Simulation summary

NaLa2TlSe3S in Pm | HSE06 | computed band gap 2.23 eV
ScCo2C in P6222, at 5 GPa | mBEEF | computed band gap 0.00 eV